Calculated properties

Q: What does HISS give for an O vacancy near the interface of orthorhombic HfO2(100) on amorphous SiO2 (2.1 Å into the amorphous SiO2 from interface 2, at a site bonded to 2 Si) (remark: one site in one model; a metastable level in HSE06; not converged with the cell's size; the same calculation in HSE06 missed its lab check)?
A: The CTL (+2/+1) relative to the o-HfO₂ VBM is 3.02 eV.